## 2H-VSe2 (P63/mmc), neutral O interstitial, 24-atom cell
HSE06+D3(BJ) results
calculated widest gap near the Fermi level: 0.205 eV
calculated gap between filled and empty levels: 0.205 eV
net spin moment of the cell: 6 μB
largest spin moment on one atom: 1.334 μB

## Fe$_{4}$ScTa (F$\bar{4}$3m), $\mathrm{Va_{Ta}}^{×}$ defect, 24 atoms per supercell
r²SCAN results
density of states within about 0.4 eV of the Fermi level: 0.694 states/eV per atom
spin polarisation near the Fermi level: -26.99 %
net spin moment of the cell: 28.71 μB
largest spin moment on one atom: 2.407 μB

## C$_{8}$CrTa$_{8}$V (P4/m)
r²SCAN results
density: 12.78 g/cm³
mean distance to the nearest neighbour: 2.096 Å
lattice constant a: 6.942 Å
lattice constant c: 4.441 Å
mean distance from Cr to its 4 nearest neighbours: 2.154 Å
mean distance from V to its 4 nearest neighbours: 2.147 Å

## Mo2RhPt (Pmm2), neutral Pt vacancy, 32-atom cell
mBEEF results
density of states within about 0.4 eV of the Fermi level: 0.697 states/eV per atom

## CY (C2/m), (010) surface plane, 8.7 Å slab
r²SCAN results
mean distance to the nearest neighbour: 1.884 Å
distance between the film's outermost nuclei: 6.908 Å
shortest distance between two atoms: 1.344 Å

## BiIn (Cmce), $\mathrm{Bi_{In}}^{×}$ defect, 32 atoms per supercell
WC results
density of states within about 0.4 eV of the Fermi level: 0.556 states/eV per atom

## ordered Hf$_{0.75}$Ti$_{0.25}$P (P3m1)
OFR2 results
density of states within about 0.2 eV of the Fermi level: 0.305 states/eV per atom

## Mo$_{2}$V$_{2}$W (R$\bar{3}$m), (10$\bar{1}$1) surface plane, 3.6 Å slab
PBEsol results
surface energy: 3.32 J/m²